Computed values

At the PBE level, Cs3Mn4Te6 (F222) shows a formation energy from the elements of -0.5 eV atom⁻¹.

At the r2SCAN+U+rVV10 level, Mn₄F₁₁ (P1) shows a formation energy from the elements of -2.8 eV atom⁻¹.

At the r2SCAN level, CsAu₃Te₂ (P3̄m1) shows a formation energy from the elements of -0.4 eV atom⁻¹.

According to r2SCAN, Ta₄Co₅Si₃ (Amm2) has a formation energy from the elements of -0.5 eV atom⁻¹.

At the r2SCAN0 level, KLiBeF₄ (P6₃) shows a formation energy from the elements of -3.4 eV atom⁻¹.

At the r2SCAN level, Co₄NiPt (P6̄) shows a formation energy from the elements of -0.1 eV atom⁻¹.

At the PBE level, Nb2FeC (P63/mmc) shows a formation energy from the elements of -0.2 eV atom⁻¹.

According to r2SCAN, CePt₂B₂C (I4/mmm) has a formation energy from the elements of -0.7 eV atom⁻¹.

According to r2SCAN, Lu₂Ni₃P₄ (P4̄m2) has a formation energy from the elements of -1.1 eV atom⁻¹.

According to r2SCAN, Ta₃N₄ (I4̄3d) has a formation energy from the elements of -0.8 eV atom⁻¹.

At the r2SCAN+D4 level, BiSb₃O₄Br₄ (Amm2) shows a formation energy from the elements of -1.1 eV atom⁻¹.

According to HSEsol, BiTh₃Se₄I (Pm) has a formation energy from the elements of -1.6 eV atom⁻¹.